Simulation summary

According to PBEsol, randomly distributed C interstitials in W (space group #229) (N_defects/N_sites = 3.0/100) has a shortest C–C distance of 3.68 Å, a smallest separation between any carbon atom and its nearest tungsten neighbour of 1.94 Å and a shortest W–W distance of 2.53 Å.

At the PBEsol level, randomly placed interstitial C atoms in NiSi2 (space group Fm-3m) (12.1 per 100 lattice sites) (remark: the lattice partly rebuilt itself on relaxing; a cell changed shape, which a film might not allow) shows a shortest C–C distance of 2.86 Å, a smallest separation between any carbon atom and its nearest nickel neighbour of 1.87 Å, a smallest separation between any carbon atom and its nearest silicon neighbour of 1.80 Å, a shortest Ni–Ni distance of 2.51 Å, a smallest separation between any nickel atom and its nearest silicon neighbour of 2.16 Å and a shortest Si–Si distance of 2.29 Å.

At the PBEsol level, randomly placed C atoms on N sites in Ta2N (space group P-3m1) (3.0 per 100 lattice sites, or 9% of the N sites) shows a shortest C–C distance of 3.08 Å, a smallest separation between any carbon atom and its nearest nitrogen neighbour of 3.07 Å, a smallest separation between any carbon atom and its nearest tantalum neighbour of 2.16 Å, a shortest N–N distance of 3.07 Å, a smallest separation between any nitrogen atom and its nearest tantalum neighbour of 2.15 Å and a shortest Ta–Ta distance of 2.95 Å.

According to PBEsol, randomly placed C vacancies in TaC (space group Fm-3m) (5.8 per 100 lattice sites, or 12% of the C sites) has a shortest C–C distance of 3.08 Å, a smallest separation between any carbon atom and its nearest tantalum neighbour of 2.11 Å and a shortest Ta–Ta distance of 3.01 Å.

According to PBEsol, randomly distributed C interstitials in Ti (space group #194) (N_defects/N_sites = 3.1/100) has a shortest C–C distance of 3.02 Å, a smallest separation between any carbon atom and its nearest titanium neighbour of 2.06 Å and a shortest Ti–Ti distance of 2.79 Å.